First-principles data

| formula | symmetry | functional | strongest infrared line [cm-1] | strongest infrared line's intensity [km/mol] | total infrared intensity [km/mol] | highest polar longitudinal frequency [cm-1] |
|---|---|---|---|---|---|---|
| Rb3BAs2 | C2/c | r²SCAN+rVV10 and r²SCAN | 994 | 1406 | 1817 | 1025 |
| tetragonal BaSe3 | P-421m | r²SCAN+rVV10 and r²SCAN | 131 | 86.8 | 449 | 255 |
| Cs2KCoF6 | Immm | r²SCAN+U and HSE06 | 454 | 430 | 2026 | 531 |
| cubic Na3Sb | - | r²SCAN+rVV10 and r²SCAN | 89 | 574 | 648 | 180 |
| hexagonal K2Pb3C3O9F2 | P63/mmc | r²SCAN+rVV10 and r²SCAN | 1436 | 7003 | 11928 | 1501 |
| orthorhombic AlScBa2Se5 | Cmc21 | r²SCAN+rVV10 and r²SCAN | 172 | 704 | 2751 | 417 |
| monoclinic AgC2O2 | P21/c | r²SCAN+rVV10 and r²SCAN | 1481 | 1895 | 4309 | 1622 |
| trigonal La6Ge2RuS14 | P3 | r²SCAN | 258 | 1436 | 9243 | 435 |
| rhombohedral KBe2BO3F2 | R32 | r²SCAN | 1312 | 2027 | 5530 | 1412 |
| cubic RhLiO2 | Fd-3m | r²SCAN | 473 | 987 | 2735 | 621 |
| orthorhombic GaY3S6 | Cmc21 | r²SCAN | 236 | 651 | 4729 | 386 |
| trigonal SnCoTeO6 | P-31c | r²SCAN+U and HSE06 | 540 | 2149 | 5619 | 718 |
| KPrSiSe4 | P21 | r²SCAN+rVV10 and r²SCAN | 455 | 340 | 1423 | 474 |
| orthorhombic CdHgTe2 | Pbcn | r²SCAN+rVV10 and r²SCAN | 119 | 81.0 | 361 | 197 |
| triclinic AlKAs2O7 | P-1 | r²SCAN | 904 | 878 | 6323 | 1000 |
| trigonal Mo2NaK3O8 | P-3m1 | r²SCAN | 842 | 2599 | 5346 | 955 |
| trigonal Ca9O2F14 | P-3 | r²SCAN | 489 | 1026 | 8038 | 569 |
| cubic Bi4Cu3La3 | I-43d | r²SCAN+rVV10 and r²SCAN | 119 | 734 | 1018 | 163 |
| tetragonal BaGe2As2 | P42mc | r²SCAN+rVV10 and r²SCAN | 261 | 292 | 910 | 272 |
| monoclinic BiAgO2 | P21/m | r²SCAN+rVV10 and r²SCAN | 198 | 800 | 2668 | 635 |
| monoclinic BiLa2O5 | C2 | r²SCAN | 344 | 1149 | 7224 | 591 |
| rhombohedral Mn2ZnGeO6 | R3 | r²SCAN+U and HSE06 | 496 | 3827 | 7583 | 676 |
| Pb3O4 | Pbam | r²SCAN | 265 | 2030 | 5410 | 518 |
| orthorhombic MgCaBaSbAs | Cmc21 | r²SCAN+rVV10 and r²SCAN | 163 | 399 | 1454 | 296 |